An isolated sheet of Sb4Se3Te3 (uniaxially strained by +2.25% along a shortest lattice vector) was studied in PBEsol, where its ionisation energy equals 5.31 eV.
Ag13Mg3 (space group P4mm, No. 99) (biaxially strained by -3% in the (001) plane) was studied in PBEsol, where its average in-plane stress (tensile positive) equals -3.341 GPa.
Within MACE-MPA-0+D3(BJ) (machine-learned potential), HfTiPb2O6 (space group Amm2, No. 38) is found to have an atomic volume of 13.6 Å³/atom.
Within PET-OMat-S (machine-learned potential), Au3Se2 (space group P4mm, No. 99) is found to have a ΔHf of 0.20 eV per atom.
Within SevenNet-0+D3(BJ) (machine-learned potential), PbGeO4 (space group Pmn21, No. 31) is found to have an atomic volume of 11.9 Å³/atom.
AlCuCl2Br2 (space group Cm, No. 8) was studied in LDA (remark: doubtful), where its mh* (harmonic average over directions) equals 2.241 m_0.
Si2CO6 (space group C2, No. 5) (uniaxial [010] strain of +1.2%) was studied in PBE, where its electron effective mass equals 0.77 m_0.
Within SCAN, TiN (titanium nitride) (biaxially strained by -2% in the (001) plane) is found to have a density of electronic states g(E) within roughly 0.2 eV on either side of the Fermi level of 0.395 states/eV per atom and an average vF of 7.454 10⁵ m/s.